Computed values

| formula | symmetry | method | remark | static dielectric constant κ |
|---|---|---|---|---|
| orthorhombic AlAsO₄ | Cmmm, no. 65 | r2SCAN | - | 11.6 |
| NaKBr2 | Fm-3m | PBEsol | doubtful: two programs disagree under PBEsol | 17.9 |
| monoclinic KLiZn₃O₄ | Cm, no. 8 | r2SCAN | - | 10.3 |
| monoclinic Pb₂Sb₂O₇ | C2/m, no. 12 | PBEsol | - | 15.2 |